## clean Si0.5Ge0.5(100)-p(2×2) with buckled dimers and adsorbed AlCl3, intact molecule, surface coverage 0.82 nm^-2
RPBE-D3//r²SCAN+rVV10 results
remark: the same calculation in r2SCAN+rVV10 missed its lab check; one random arrangement of the alloy; counts from the monomer, though the vapour can be largely dimers
adsorption energy (negative if bound): -1.69 eV

## otherwise H-saturated Ge(110) surface, band of the symmetric Si-H stretch of SiH3 bonded to Ge (one mode per cell) at the reacting site before the step SiH3* → SiH* + H2(g) (at two bonded surface atoms (Ge-SiH3 and Ge-H)), cell area 1.4 nm²
GGA-PBEsol results
mean length of the stretching bonds: 1.501 Å

## a-InGaZnO4 (cooling rate 3 K/ps), O atom (bonded to 1 In, 1 Ga and 2 Zn; to 1 In, 1 Ga and 1 Zn without the defect; 2.92 Å from the defect) at an O vacancy holding one H (charge +1; as H on metal; the missing O was bonded to 1 In, 1 Ga and 2 Zn; nearest metals Zn at 1.7 Å, Zn at 1.8 Å, Ga at 2.1 Å, In at 3.0 Å and Zn at 3.2 Å)
HSE06 on r²SCAN geometries results
remark: such values missed their lab check; a learned potential made the glass; includes a lasting rearrangement of the glass
quadrupole coupling C_Q of ¹⁷O: -2.35 MHz

## Si substituting for Al at the Σ3 (112)[1-10] symmetric tilt grain boundary in CsCl-type RuAl, one solute atom per 0.87 nm²
r²SCAN results
remark: not checked against measurements; the host has moments that may be an artifact
segregation energy from a substitutional site in bulk RuAl (negative if bound) (most stable site): 0.09 eV

## bare Cu(111), reaction [C6H13S]* + Hf(NMe2)4 → NMe2* + [C6H13S]Hf(NMe2)3 (Hf(NMe2)4 = tetrakis(dimethylamido)hafnium) at a full inhibitor layer of hexanethiol (bound by HexSH → C6H13S* + ½ H2; 6.1 per nm²), 1.48 nm² cell
optB88-vdW//r²SCAN+rVV10 results
remark: not checked against measurements; a surface atom is drawn up, over an unknown barrier; an inhibitor lifts off the surface, over an unknown barrier; from a constrained structure, not a true saddle
transition-state energy (relative to the separated reactants): 2.57 eV
activation barrier (from the adsorbed state): 3.21 eV

## amorphous indium-zinc oxide (1:3 In:Zn), Zn atom (bonded to 5 O; 2.44 Å from the defect) at interstitial H (charge +1; as a hydroxyl; nearest metals Zn at 2.4 Å, Zn at 2.4 Å, Zn at 2.4 Å, In at 2.5 Å and In at 2.7 Å)
LAK on r²SCAN geometries results
remark: such values missed their lab check; a learned potential made the glass
quadrupole coupling C_Q of ⁶⁷Zn: 12.0 MHz

## AlN, arsenic dopant on a nitrogen site (AsN), most stable configuration of each charge state
r²SCAN results
remark: not checked against measurements
lowest principal value of the elastic dipole (positive if it expands the crystal) (charge 0): 22.3 eV
middle principal value of the elastic dipole (positive if it expands the crystal) (charge 0): 23.8 eV
highest principal value of the elastic dipole (positive if it expands the crystal) (charge 0): 23.8 eV

## amorphous indium-zinc oxide (1:5 In:Zn), Zn atom (bonded to 4 O at 1.92 to 2.12 Å) (the higher in coupling of 2 such), quenched structure 1, no defects
r²SCAN results
remark: such values missed their lab check; a learned potential made the glass
quadrupole coupling C_Q of ⁶⁷Zn: 23.1 MHz
field-gradient asymmetry η: 0.45

## hydrogenated amorphous silicon, with 10% H (modelled as H12Si108), reaction Si-Si + H2 → Si-H + H-Si of one molecule with one Si-Si bond, at one 2.43 Å bond picked for a low product, with the attacked Si bonded to 4 Si, and the leaving Si to 4 Si at angles of 62°, 91° and 119° to the bond
transition-state theory on r²SCAN+rVV10 results
remark: not checked against measurements; a learned potential made the glass; some cells of the glass have a lower form; the highest of 2 saddles; a higher saddle may lie on the way; no tunnelling or back reaction
log10 of the rate per bond in s⁻¹ (in equilibrium with the gas at 1 bar, 400 °C): -3.4
log10 of the rate per bond in s⁻¹ (in equilibrium with the gas at 1 bar, 900 °C): 1.1

## diamond cubic Si in Fd-3m, interstitial N, charge +1
GGA-PBEsol results
remark: from a small supercell, whose images affect the defect strongly
distance from N to Si (the nearest Si): 1.71 Å
distance from N to Si (the 2nd to 3rd nearest Si): 1.78 Å

## vacuum-separated ZrO2 (110) slab containing 7 cation layers and constructed from the monoclinic structure (space group P21/c), bare surfaces
r²SCAN on r²SCAN+rVV10 geometries results
remark: not checked against measurements
surface energy (mean of both faces): 1.66 J/m2
energy relative to the bulk monoclinic (P21/c) phase: 570.7 meV per cation
magnitude of the difference between its faces' vacuum levels: 0.07 eV

## amorphous In-Ga-Zn-O (In:Ga:Zn = 3:1:2), O atom (bonded to 3 In and 1 Zn at 2.10 to 2.38 Å), quenched structure 4, no defects
r²SCAN results
remark: such values missed their lab check; a learned potential made the glass
quadrupole coupling C_Q of ¹⁷O: 3.43 MHz
field-gradient asymmetry η: 0.54